DFT results

| Compound | Space group | Functional | Real part of the dielectric function at 633 nm | ε2 at 633 nm |
|---|---|---|---|---|
| Ti2RhPdCu2Al2 | P-4m2 | DFT (r2SCAN) | -1.2 | 18 |